First-principles data

Calculations on the (010) facet of HfIn2 in Cmmm (13.5 Å thick) with r2SCAN+SOC yield a work function φ of 3.91 eV.

Calculations on a 2D form of AsP in P3m1 (2L) with DFT (LDA) yield a cleaving energy of 0.35 J/m^2.

Calculations on a neutral V-on-Ti antisite (6-fold site) in Ti3VTe6 in R-3 (30-atom cell) with PBEsol+DMFT yield a maximum long-time d-shell magnetic moment in the paramagnetic phase of 2.747 Bohr magnetons and a max. instantaneous d moment of 3.026 Bohr magnetons.

Calculations on the (10-10) surface of Hf2ZnC in P63/mmc (5.6 Å film) with DFT (r2SCAN) yield a calculated E_gap of 0.00 eV.

With DFT-PBEsol, we obtain for the (10-10) surface of BaCu2Si in P63/mmc (10.7 Å film) a work function φ of 2.96 eV.

With DFT (r2SCAN), we obtain for Fe5Co2Pd2Ni in P4/mmm a B0 of 180 GPa.

With r2SCAN+D3(BJ)-ATM, we obtain for MgY2Au in P4/mmm a N(E) within ~0.2 eV of EF of 0.743 states/eV per atom and a Fermi velocity averaged over the Fermi surface of 3.794 10⁵ m/s.

With DFT (r2SCAN), we obtain for a Ni_{Al} center in CuHg2AlTe4 in Pmn21 (1 out of 4) a lattice parameter a of 8.742 Å, a b of 7.638 Å, a unit-cell edge length c of 7.326 Å, an avg. dopant–NN distance (4 neighbors) of 2.476 Å and an atomic volume change ΔΩ/Ω0 of -1.871 %.